Calculated properties

With GGA-PBE, we obtain for Hf5ZrN6 [P2/m] (+3.38% shear strain between [010] and [001]) a density of electronic states g(E) within roughly 0.4 eV on either side of the Fermi level of 0.292 states/eV per atom, a strain energy per atom of 8.010 meV per atom and a shear stress of 6.566 GPa. Calculations on HfTiVN₃ [C2/m, monoclinic] with LAK yield a density of electronic states g(E) within roughly 0.4 eV on either side of the Fermi level of 0.354 states/eV per atom, a spin polarisation of the electronic states near the Fermi level of 9.03 % and a maximum spin magnetic moment on a single atom of 1.891 μB. With GGA-PBEsol, we obtain for Cu3Mn [Pmmm] a density of electronic states g(E) within roughly 0.4 eV on either side of the Fermi level of 0.617 states/eV per atom and a maximum spin magnetic moment on a single atom of 3.290 μB. Calculations on Sc₁₂MnCoTe₄ [P6̄2m, hexagonal] ((0001) biaxial strain, ε∥ = +2.25%, ε⊥ = 0) with GGA-PBEsol yield a density of electronic states g(E) within roughly 0.4 eV on either side of the Fermi level of 1.048 states/eV per atom, a strain energy per atom of 11.70 meV per atom and an average in-plane stress (tensile positive) of 3.829 GPa. Calculations on Hf₅NbN₆ [P3̄m1, trigonal] with LDA yield a density of electronic states g(E) within roughly 0.4 eV on either side of the Fermi level of 0.308 states/eV per atom. With PBE+D3(BJ), we obtain for VPt₃Se₈ [P2/m, monoclinic] a density of electronic states g(E) within roughly 0.4 eV on either side of the Fermi level of 0.388 states/eV per atom, a spin polarisation of the electronic states near the Fermi level of 49.22 % and a maximum spin magnetic moment on a single atom of 1.505 μB. With GGA-PBEsol, we obtain for C14 Laves phase Fe₂Nb (remark: doubtful) a density of electronic states g(E) within roughly 0.4 eV on either side of the Fermi level of 1.301 states/eV per atom and a maximum spin magnetic moment on a single atom of 0.870 μB. Calculations on Ti₂CN [Cmmm, orthorhombic] (sheared by +1.2% between the [001] and [100] axes) with GGA-PBEsol yield a density of electronic states g(E) within roughly 0.4 eV on either side of the Fermi level of 0.312 states/eV per atom, a strain energy per atom of 0.830 meV per atom and a shear stress of 2.336 GPa. With PW91, we obtain for TiWCN [P3] (at 2.5 GPa) a density of electronic states g(E) within roughly 0.4 eV on either side of the Fermi level of 0.353 states/eV per atom. With LDA, we obtain for As₂AlB₃N₆ [P3m1, trigonal] (at 8 gigapascals) a density of electronic states g(E) within roughly 0.4 eV on either side of the Fermi level of 0.180 states/eV per atom. With GGA-PBEsol, we obtain for TaWSe₄ [Pmmn, orthorhombic] (+1% uniaxial strain parallel to [001]) (remark: doubtful) a density of electronic states g(E) within roughly 0.4 eV on either side of the Fermi level of 0.454 states/eV per atom. With GGA-PBEsol, we obtain for Sr3Ru2O7 [I4/mmm] a density of electronic states g(E) within roughly 0.4 eV on either side of the Fermi level of 0.473 states/eV per atom, a spin polarisation of the electronic states near the Fermi level of -14.57 % and a maximum spin magnetic moment on a single atom of 1.164 μB.